r²SCAN ΔSCF on r²SCAN+rVV10 geometries gives a C atom (bonded to H, 2 C and Ru; one of 5 alike) of intact adsorbed (2,4-dimethylpentadienyl)(ethylcyclopentadienyl)ruthenium on dried amorphous SiO$_2$ substrate with exposed, strained silicon sites and 1.4 × 10¹⁴ free OH groups per cm² (θ = 0.69 nm⁻²) (remark: not checked against measurements; one small patch, and a learned potential made the glass; the surface is metastable, as it has a lower form) a core-level C 1s binding-energy shift (relative to C bonded to H, 2 C and Ru in gaseous Ru(EtCp)(dmpd), a mean over 5 such atoms) of 1.94 eV, an initial-state part of the C 1s shift (relative to C bonded to H, 2 C and Ru in gaseous Ru(EtCp)(dmpd), a mean over 5 such atoms) of 2.46 eV and a final-state (screening) part of the C 1s shift (relative to C bonded to H, 2 C and Ru in gaseous Ru(EtCp)(dmpd), a mean over 5 such atoms) of -0.52 eV. PBEsol ΔSCF on r²SCAN+rVV10 geometries gives a C atom (bonded to H, 2 C and Ru; one of 5 alike) of intact adsorbed (2,4-dimethylpentadienyl)(ethylcyclopentadienyl)ruthenium on Ru(0001) with a quarter monolayer of atomic oxygen adsorbed at hcp hollows in a (2×2) arrangement (θ = 0.99 nm⁻²) (remark: not checked against measurements) a core-level C 1s binding-energy shift (relative to C bonded to H, 2 C and Ru in gaseous Ru(EtCp)(dmpd), a mean over 5 such atoms, after adding the adsorbate-free surface's work function) of 0.40 eV. PBEsol ΔSCF on r²SCAN+rVV10 geometries gives a C atom (in C11H22HfN3; bonded to 2 C and Hf, and to Si of the surface) of reacted HfCp(NMe2)3 (split into C11H22HfN3 (on N and Si) and H (on N)) on pristine β-Si$_3$N$_4$(0001) (θ = 0.67 nm⁻²) (remark: not checked against measurements; the surface is metastable, as it has a lower form; other products may be lower) a core-level C 1s binding-energy shift (relative to C bonded to H, 2 C and Hf in gaseous HfCp(NMe2)3) of -0.15 eV. PBEsol ΔSCF on r²SCAN+rVV10 geometries predicts that a C atom (bonded to O and 3 C; one of 4 alike) of intact adsorbed Hf(OtBu)4 on Al$_2$O$_3$ (amorphous, 7.2 surface OH per nm²) (θ = 0.45 nm⁻²) (remark: not checked against measurements; one small patch, and a learned potential made the glass; the surface is metastable, as it has a lower form; partly dissociated, with a bond stretched by over 18%; a bond of the surface opens) has a core-level C 1s binding-energy shift (relative to C bonded to O and 3 C in gaseous Hf(OtBu)4) of -0.41 eV. r²SCAN ΔSCF on r²SCAN+rVV10 geometries predicts that a C atom (in C10H14IrO4; bonded to 3 H and C; one of 4 alike) of the adsorbed product of the step O-H* + Ir(acac)3 → O-Ir(acac)2* + Hacac on hydroxylated m-HfO$_2$(-111) slab with 2.3 singly coordinated and 2.3 bridge-bonded OH groups per nm² of surface (θ = 0.76 nm⁻²) (remark: not checked against measurements; the product may have lower forms) has a core-level C 1s binding-energy shift (relative to C bonded to 3 H and C in gaseous Ir(acac)3) of -0.19 eV, an initial-state part of the C 1s shift (relative to C bonded to 3 H and C in gaseous Ir(acac)3) of 0.73 eV and a final-state (screening) part of the C 1s shift (relative to C bonded to 3 H and C in gaseous Ir(acac)3) of -0.92 eV. PBEsol ΔSCF on r²SCAN+rVV10 geometries predicts that a C atom (bonded to O and Co; one of 2 alike) of intact adsorbed dicobalt hexacarbonyl tert-butylacetylene on clean (001) face of TiSi$_2$ in the C54 structure (θ = 0.64 nm⁻²) (remark: not checked against measurements; the thin slab distorts; the surface is metastable, as it has a lower form; partly dissociated, with a bond stretched by over 18%) has a core-level C 1s binding-energy shift (relative to C bonded to O and Co in gaseous CCTBA, a mean over 6 such atoms, after adding the adsorbate-free surface's work function) of -3.23 eV. r²SCAN ΔSCF on r²SCAN+rVV10 geometries gives a C atom (in C5H2F6O2; bonded to 3 F and C; one of 2 alike) of reacted hexafluoroacetylacetone (enol) (turned into C5H3F6O3 (with OH from the slab, on Ge)) on germanium (100) surface (2×1) whose dimers each carry one hydrogen atom and one OH group, with all the groups on the same side of the row (θ = 0.78 nm⁻²) (remark: not checked against measurements; other products may be lower) a core-level C 1s binding-energy shift (relative to C bonded to 3 F and C in gaseous Hhfac, a mean over 2 such atoms) of -2.24 eV, an initial-state part of the C 1s shift (relative to C bonded to 3 F and C in gaseous Hhfac, a mean over 2 such atoms) of -0.85 eV and a final-state (screening) part of the C 1s shift (relative to C bonded to 3 F and C in gaseous Hhfac, a mean over 2 such atoms) of -1.39 eV. PBEsol ΔSCF on r²SCAN+rVV10 geometries predicts that a C atom (bonded to 3 H and Al, and to Ti of the surface) of intact adsorbed AlMe3 on bare, unpassivated (101) surface of the anatase polymorph of TiO$_2$ (θ = 0.86 nm⁻²) (remark: not checked against measurements) has a core-level C 1s binding-energy shift (relative to C bonded to 3 H and Al in gaseous AlMe3) of -0.87 eV. HSE06 ΔSCF on r²SCAN+rVV10 geometries gives a C atom (in C8H25HfN4; bonded to 3 H and N; one of 8 alike) of reacted Hf(NMe2)4 (turned into C8H25HfN4 (with H from the slab, on In and O)) on hydroxylated (111)-oriented slab of bixbyite In$_2$O$_3$ with 3.4 bridged OH groups per nm² (θ = 0.56 nm⁻²) (remark: not checked against measurements; other products may be lower) a core-level C 1s binding-energy shift (relative to C bonded to 3 H and N in gaseous Hf(NMe2)4, a mean over 8 such atoms) of -1.13 eV. RPBE ΔSCF on r²SCAN+rVV10 geometries gives a C atom (bonded to 3 H and C; one of 3 alike) of intact adsorbed tBuNH2 on bare Cu(111) surface (θ = 1.14 nm⁻²) (remark: not checked against measurements; the hole is probably overscreened in this small cell) a core-level C 1s binding-energy shift (relative to C bonded to 3 H and C in gaseous tBuNH2, after adding the adsorbate-free surface's work function) of -0.78 eV. r²SCAN ΔSCF on r²SCAN+rVV10 geometries predicts that a C atom (in CH3; bonded to 3 H, and to 3 Co of the surface) of reacted SiMe3(NHSiMe3) (split into C5H16NSi2 (on Co) and CH3 (on Co)) on bare Co(0001) surface (θ = 0.68 nm⁻²) (remark: not checked against measurements; other products may be lower) has a core-level C 1s binding-energy shift (relative to C bonded to 3 H and Si in gaseous SiMe3(NHSiMe3), after adding the adsorbate-free surface's work function) of -0.82 eV, an initial-state part of the C 1s shift (relative to C bonded to 3 H and Si in gaseous SiMe3(NHSiMe3), after adding the adsorbate-free surface's work function) of 2.35 eV and a final-state (screening) part of the C 1s shift (relative to C bonded to 3 H and Si in gaseous SiMe3(NHSiMe3), after adding the adsorbate-free surface's work function) of -3.17 eV. r²SCAN ΔSCF gives a Ni substitutional in carbon (Fd-3m) (charge +2, atom: C with 3 C at 1.50 Å and 1 Ni at 1.77 Å, 1.8 Å from the defect) (remark: such values missed their lab check; one k-point can split like atoms by about 0.3 eV; less sure, as charge may have moved towards the hole) a core-level C 1s binding-energy shift (relative to the perfect crystal) of 1.21 eV and a final-state (screening) part of the C 1s shift (relative to the perfect crystal) of -0.67 eV. PBEsol ΔSCF on r²SCAN+rVV10 geometries gives a C atom (in a molecule with no bond to the surface; bonded to H, N and 2 C; one of 2 alike) of intact adsorbed SiH3(NiPr2) on bare Ir(111) surface (θ = 0.98 nm⁻²) (remark: not checked against measurements; at best metastable, as a reacted form is lower) a core-level C 1s binding-energy shift (relative to C bonded to H, N and 2 C in gaseous SiH3(NiPr2), after adding the adsorbate-free surface's work function) of -1.15 eV. PBEsol ΔSCF on r²SCAN+rVV10 geometries gives a C atom (bonded to 3 H and N; one of 2 alike) of intact adsorbed SiH3(NMe2) on pristine TiN (100) facet (θ = 0.86 nm⁻²) (remark: not checked against measurements; the hole is probably overscreened in this small cell) a core-level C 1s binding-energy shift (relative to C bonded to 3 H and N in gaseous SiH3(NMe2), after adding the adsorbate-free surface's work function) of -2.10 eV. PBEsol ΔSCF on r²SCAN+rVV10 geometries gives a C atom (in C3H9Si; bonded to 3 H and Si; one of 3 alike) of the adsorbed product of the step O-H* + SiMe3(NMe2) → O-SiMe3* + HNMe2 on monoclinic ZrO$_2$(001) hydroxylated to 7.5 bridged OH groups/nm² (θ = 0.93 nm⁻²) (remark: not checked against measurements; the product may have lower forms) a core-level C 1s binding-energy shift (relative to C bonded to 3 H and Si in gaseous SiMe3(NMe2)) of -0.81 eV. PBEsol ΔSCF on r²SCAN+rVV10 geometries predicts that a C atom (bonded to H and 2 C, and to Ta of the surface; C-C 1.36 to 1.47 Å, C-surface Ta 2.85 Å; one of 2 alike) of intact adsorbed MgCp2 on clean (100) facet of the cubic polymorph of TaN (distorted structure) (θ = 0.65 nm⁻²) (remark: not checked against measurements; the thin slab distorts; the surface is metastable, as it has a lower form; partly dissociated, with a bond stretched by over 18%; the slab is probably too thin, so it may be 0.4 eV off) has a core-level C 1s binding-energy shift (relative to C bonded to H, 2 C and Mg in gaseous MgCp2, after adding the adsorbate-free surface's work function) of -2.01 eV. r²SCAN ΔSCF gives a substitutional Ga impurity at the Si site complexed with a substitutional P impurity at the Si site in 4H-silicon carbide (4H polytype, charge 0, on the Si site with 4 C at 1.89 to 1.90 Å and the Si site with 4 C at 1.88 to 1.89 Å, atom: C with 1 P at 1.78 Å, 2 Si at 1.88 Å and 1 Ga at 2.03 Å, 1.8 Å from the defect) (remark: such values missed their lab check) a core-level C 1s binding-energy shift (relative to the same site in the perfect crystal) of 0.24 eV, a core-level C 1s binding-energy shift (relative to the mean over C's sites in the perfect crystal) of 0.26 eV, an initial-state part of the C 1s shift (relative to the same site in the perfect crystal) of 0.33 eV and a final-state (screening) part of the C 1s shift (relative to the same site in the perfect crystal) of -0.09 eV. HSE06 ΔSCF on r²SCAN+rVV10 geometries gives a C atom (in C2H6In; bonded to 3 H and In; one of 2 alike) of the adsorbed product of the step O-H* + InMe3 → O-InMe2* + CH4 on OH/H-terminated GaAs(110) (one OH on each top-layer Ga, one H on each top-layer As) (θ = 0.74 nm⁻²) (remark: not checked against measurements; the surface is metastable, as it has a lower form; the product may have lower forms) a core-level C 1s binding-energy shift (relative to C bonded to 3 H and In in gaseous InMe3) of -1.12 eV. RPBE ΔSCF on r²SCAN+rVV10 geometries predicts that a C atom (bonded to 2 H and 2 C; one of 2 alike) of intact adsorbed butanal on p(2×1)-O/Mo(110) (0.5 ML, threefold hollow) (θ = 0.89 nm⁻²) (remark: not checked against measurements) has a core-level C 1s binding-energy shift (relative to C bonded to 2 H and 2 C in gaseous butanal, a mean over 2 such atoms, after adding the adsorbate-free surface's work function) of -1.60 eV. HSE06 ΔSCF on r²SCAN+rVV10 geometries predicts that a C atom (in C2H6N; bonded to 3 H and N; one of 2 alike) of the adsorbed product of the step Sn(NMe2)4 → Sn(NMe2)3* + NMe2* on pristine wurtzite ZnO(10-10) (θ = 0.75 nm⁻²) (remark: not checked against measurements; the product may have lower forms) has a core-level C 1s binding-energy shift (relative to C bonded to 3 H and N in gaseous Sn(NMe2)4) of -0.86 eV. HSE06 ΔSCF predicts that a C atom (bonded to 1 H at 1.09 Å and 3 Si at 1.86 to 1.87 Å; bonded to the added H; 3.9 Å into the 4H-SiC from the interface at the Si face (0001) of 4H-SiC) at a Si vacancy with added 2 H (charge 0; 3.0 Å into the 4H-SiC from the interface at the Si face (0001) of 4H-SiC) in a stack of SiO2 on the polar faces of 4H-SiC (remark: atoms' shifts narrowly missed their lab check; one small model of the interface) has a core-level C 1s binding-energy shift (relative to the same atom without the defect) of 0.01 eV. PBEsol ΔSCF on r²SCAN+rVV10 geometries predicts that a C atom (in C9H17HfN2; bonded to 3 H and N; 2.5 Å above the adsorbate-free surface's top heavy atom; one of 2 alike) of reacted HfCp(NMe2)3 (split into C9H17HfN2 (on Al and N) and C2H6N (on Al)) on bare AlN(10-10) (coverage 0.59 per nm²) (remark: not checked against measurements; other products may be lower) has a core-level C 1s binding-energy shift (relative to C bonded to 3 H and N in gaseous HfCp(NMe2)3) of -0.10 eV. r²SCAN ΔSCF on r²SCAN+rVV10 geometries gives a C atom (bonded to O and Co, and to Ni of the surface; one of 2 alike) of intact adsorbed dicobalt hexacarbonyl tert-butylacetylene on bare, unpassivated NiSi(010) (space group No. 62, Pnma setting, b shortest) (θ = 0.44 nm⁻²) (remark: not checked against measurements; the thin slab distorts; the surface is metastable, as it has a lower form; partly dissociated, with a bond stretched by over 18%; a bond of the surface opens) a core-level C 1s binding-energy shift (relative to C bonded to O and Co in gaseous CCTBA, a mean over 6 such atoms, after adding the adsorbate-free surface's work function) of -2.86 eV, an initial-state part of the C 1s shift (relative to C bonded to O and Co in gaseous CCTBA, a mean over 6 such atoms, after adding the adsorbate-free surface's work function) of -0.13 eV and a final-state (screening) part of the C 1s shift (relative to C bonded to O and Co in gaseous CCTBA, a mean over 6 such atoms, after adding the adsorbate-free surface's work function) of -2.73 eV. RPBE ΔSCF on r²SCAN+rVV10 geometries predicts that a C atom (in C5MoO5; bonded to O, and to 3 Pd of the surface) of reacted Mo(CO)6 (split into C5MoO5 (on Pd) and CO (on Pd)) on bare Pd(111) surface (θ = 0.95 nm⁻²) (remark: not checked against measurements; other products may be lower) has a core-level C 1s binding-energy shift (relative to C bonded to O and Mo in gaseous hexacarbonylmolybdenum, after adding the adsorbate-free surface's work function) of -2.43 eV.